Calculated properties

Formula & Space group & Theory & Result & measured \\
\hline
YAsP4 & P21/m & r2SCAN meta-GGA & density ρ 3.77 g cm⁻³; formation energy with respect to competing phases 15 meV atom⁻¹; E$_{coh}$ 4.05 eV/atom & - \\
Mn$_{3}$Ta$_{8}$S$_{16}$ & No. 53 & r2SCAN+rVV10 & density ρ 7.31 g cm⁻³; formation energy with respect to competing phases 0 meV atom⁻¹; E$_{coh}$ 5.97 eV/atom; Fermi-level density of states 0.21 per eV per atom & - \\
Li$_{8}$Al$_{8}$TiO$_{18}$ & No. 12 & r2SCAN meta-GGA & density ρ 3.43 g cm⁻³; formation energy with respect to competing phases 35 meV atom⁻¹; E$_{coh}$ 5.75 eV/atom & - \\
Ba6Mg19Al4 & F-43m & BEEF-vdW & density ρ 2.79 g cm⁻³; formation energy with respect to competing phases 5 meV atom⁻¹; Fermi-level density of states 0.53 per eV per atom & - \\
PbNiO$_{3}$ & No. 194 & r2SCAN+U & density ρ 8.54 g cm⁻³; formation energy with respect to competing phases 225 meV atom⁻¹ & - \\
NaPd3AsP5 & Cc & r2SCAN meta-GGA & density ρ 5.40 g cm⁻³; formation energy with respect to competing phases 37 meV atom⁻¹; E$_{coh}$ 3.79 eV/atom & - \\
Sr2PaN3 & Fddd & r2SCAN meta-GGA & density ρ 7.17 g cm⁻³; formation energy with respect to competing phases -112 meV atom⁻¹; E$_{coh}$ 5.54 eV/atom & - \\
ZrO$_{2}$ & No. 60 & r2SCAN meta-GGA & density ρ 5.48 g cm⁻³; formation energy with respect to competing phases 41 meV atom⁻¹; E$_{coh}$ 7.49 eV/atom & ZrO2 (baddeleyite, P21/c): density = 5.82 g/cm³ (measured specific gravity, natural mineral); ZrO2 (phase not stated): cohesive energy = 7.573 eV per atom (heats of formation) \\
SrO & No. 14 & r2SCAN meta-GGA & density ρ 4.76 g cm⁻³; formation energy with respect to competing phases 105 meV atom⁻¹; E$_{coh}$ 5.19 eV/atom & SrO (Fm-3m): cohesive energy = 240 kcal/mol; SrO (rock salt, Fm-3m): density = 4.99 g/cm³ (300 K, X-ray density) \\
BaTi2As2O & P4/mmm & r2SCAN meta-GGA & density ρ 5.48 g cm⁻³; formation energy with respect to competing phases -35 meV atom⁻¹; E$_{coh}$ 5.15 eV/atom; Fermi-level density of states 0.12 per eV per atom & - \\
Li$_{2}$VF$_{6}$ & No. 62 & r2SCAN+rVV10 & density ρ 3.11 g cm⁻³; formation energy with respect to competing phases 37 meV atom⁻¹; E$_{coh}$ 4.70 eV/atom & - \\
Cu3O4 & C2/m & r2SCAN+U+rVV10 & density ρ 5.92 g cm⁻³; Fermi-level density of states 0.161 per eV per atom & - \\
Zr$_{4}$InAl$_{3}$C$_{5}$Bi$_{2}$ & No. 187 & r2SCAN meta-GGA & density ρ 6.97 g cm⁻³; E$_{coh}$ 5.81 eV/atom; Fermi-level density of states 0.25 per eV per atom & - \\
Ni$_{2}$ZnGa & No. 4 & r2SCAN meta-GGA & density ρ 8.67 g cm⁻³; formation energy with respect to competing phases 77 meV atom⁻¹; E$_{coh}$ 3.66 eV/atom; Fermi-level density of states 0.49 per eV per atom & - \\
Cs2Rh3Se4 & Fmmm & r2SCAN meta-GGA & density ρ 5.75 g cm⁻³; formation energy with respect to competing phases -41 meV atom⁻¹; E$_{coh}$ 3.86 eV/atom & - \\
LaSmO$_{3}$ & No. 164 & r2SCANh & density ρ 7.23 g cm⁻³ & - \\
Na5WSbSe8 & Fdd2 & r2SCAN+rVV10 & density ρ 4.22 g cm⁻³; formation energy with respect to competing phases 42 meV atom⁻¹; E$_{coh}$ 3.38 eV/atom & - \\
MoO$_{2}$ & No. 87 & r2SCAN+U & density ρ 4.84 g cm⁻³; formation energy with respect to competing phases 121 meV atom⁻¹ & MoO2 (monoclinic, P21/c): density = 6.44 g/cm³ \\
Y$_{2}$W$_{3}$O$_{12}$ & No. 198 & r2SCAN meta-GGA & density ρ 4.04 g cm⁻³; formation energy with respect to competing phases 21 meV atom⁻¹; E$_{coh}$ 6.74 eV/atom & Y2W3O12 (Pbcn): density = 4.4 g/cm³ \\
BaCaSi & P63mc & r2SCAN+rVV10 & density ρ 3.49 g cm⁻³; formation energy with respect to competing phases 113 meV atom⁻¹; E$_{coh}$ 3.52 eV/atom & - \\
CdInAsTe & No. 31 & r2SCAN+rVV10 & density ρ 5.73 g cm⁻³; formation energy with respect to competing phases 23 meV atom⁻¹; E$_{coh}$ 2.80 eV/atom & - \\
Hf$_{6}$Pd$_{4}$Pt$_{3}$Ge$_{4}$As$_{3}$ & No. 146 & r2SCAN meta-GGA & density ρ 10.91 g cm⁻³; formation energy with respect to competing phases 133 meV atom⁻¹; E$_{coh}$ 5.62 eV/atom; Fermi-level density of states 0.28 per eV per atom & - \\
ZrN & No. 194 & r2SCAN meta-GGA & density ρ 7.23 g cm⁻³; formation energy with respect to competing phases -92 meV atom⁻¹; E$_{coh}$ 7.18 eV/atom; Fermi-level density of states 0.10 per eV per atom & ZrN (NaCl type, Fm-3m): density = 7.349 g/cm³ (X-ray density), cohesive energy = 7.25 eV per atom \\
CaRh2Zn3 & P6/mmm & DFT (PBEsol) & density ρ 7.39 g cm⁻³; formation energy with respect to competing phases 33 meV atom⁻¹; Fermi-level density of states 0.40 per eV per atom & - \\
SrCaZnBi$_{2}$ & No. 36 & r2SCAN+rVV10 & density ρ 6.59 g cm⁻³; formation energy with respect to competing phases -17 meV atom⁻¹; E$_{coh}$ 3.02 eV/atom & - \\
BiAlB2O6 & R-3 & r2SCAN+rVV10 & density ρ 5.81 g cm⁻³; formation energy with respect to competing phases 6 meV atom⁻¹; E$_{coh}$ 6.13 eV/atom & - \\
guanajuatite (Bi$_{2}$Se$_{3}$) & - & r2SCAN+D4 & density ρ 7.56 g cm⁻³; formation energy with respect to competing phases 12 meV atom⁻¹ & Bi2Se3 (R-3m): density = 7500 kg/m³ \\
NaOH & No. 14 & r2SCAN+rVV10 & density ρ 2.32 g cm⁻³; formation energy with respect to competing phases -119 meV atom⁻¹; E$_{coh}$ 3.58 eV/atom & NaOH (Cmcm): density = 2.03 g/cm³, cohesive energy = 999.75 kJ/mol, or 3.4539 eV per atom (enthalpy of atomisation at 298.15 K) \\
NaSnP & No. 14 & r2SCAN+rVV10 & density ρ 3.75 g cm⁻³; E$_{coh}$ 3.01 eV/atom & - \\
Ba5Sr2O5(O2)2 & I4/mmm & r2SCAN meta-GGA & density ρ 5.55 g cm⁻³; formation energy with respect to competing phases 33 meV atom⁻¹; E$_{coh}$ 4.99 eV/atom & - \\
ordered AlSe$_{0.5}$S$_{0.5}$ & No. 160 & r2SCAN meta-GGA & density ρ 2.81 g cm⁻³; formation energy with respect to competing phases 24 meV atom⁻¹; E$_{coh}$ 4.08 eV/atom & - \\
ScHf$_{7}$N$_{10}$ & No. 6 & r2SCAN meta-GGA & density ρ 10.48 g cm⁻³; formation energy with respect to competing phases 52 meV atom⁻¹; E$_{coh}$ 7.23 eV/atom; Fermi-level density of states 0.19 per eV per atom & - \\